First-principles data

CaCoS₂O₈ [No. 12], [100] axis strained by +1%, remaining dimensions unchanged by PBEsol+DMFT => max. long-lived d moment (PM state) 2.888 μB, largest instantaneous d-shell moment m_inst 2.908 μB
MnCu5As [P4/mmm] by PBEsol+DMFT => max. long-lived d moment (PM state) 3.605 μB, largest instantaneous d-shell moment m_inst 3.724 μB